Computed values

1. amorphous HfO2 with 6.7 OH per nm², reaction O-H* + Hf(NMe2)4 → O-Hf(NMe2)3* + HNMe2 (Hf(NMe2)4 = tetrakis(dimethylamido)hafnium) at a full inhibitor layer of dichlorodimethylsilane (bound by SiMe2Cl2 + H* → SiC2H6Cl* + HCl; 3.3 per nm²), less one molecule per cell,, 1.19 nm² cell: r2SCAN+rVV10 (remark: one patch of a glass that a learned potential made) partial charge of the reacting O atom at the transition state from Bader analysis -1.32 e, partial charge of the reacting H atom at the transition state from Bader analysis 0.56 e, partial charge of the reacting Hf atom at the transition state from Bader analysis 2.47 e, partial charge of the reacting N atom at the transition state from Bader analysis -1.25 e
2. amorphous SiO2 surface bearing 4.1 OH groups per nm², reaction O-H* + MoO2Cl2 → O-MoO2Cl* + HCl at a full inhibitor layer of (dimethylamino)dimethyl(octyl)silane (bound by SiMe2(nOct)(NMe2) + H* → SiC10H23* + C2H7N; 2.8 per nm²), lateral cell area 1.45 nm², under 10 Pa of gas: transition-state theory on r2SCAN+rVV10 (remark: not checked against measurements; an unconfirmed saddle; one patch of a glass that a learned potential made; the slab has a lower form; with estimated vibrations) Arrhenius activation energy for reaction from the adsorbed state (400 °C) 2.05 eV, log10 A (s⁻¹), reaction from the adsorbed state, 400 °C 12.4, log10(k/s⁻¹) from the adsorbed state at 400 °C -3.0, base-10 logarithm of the reverse rate coefficient in s⁻¹ at 400 °C 9.3, log10 of the reactive sticking coefficient at 400 °C -15.4